First-principles data

| compound | space group | method | remark | E_f [eV/atom] |
|---|---|---|---|---|
| rhombohedral Hf2TaZr3N6 | R32, #155 | r2SCAN | - | -1.8 |
| hexagonal ScTlSSe | P-6m2, #187 | optB88-vdW | - | -1.5 |
| tetragonal AuNi2 | I4/mmm, #139 | HSE06 | doubtful: the cell isn't fully relaxed | 0.0 |
| tetragonal PtCo2Al | I-4m2, #119 | MACE-MPA-0 (machine-learned potential) | - | -0.4 |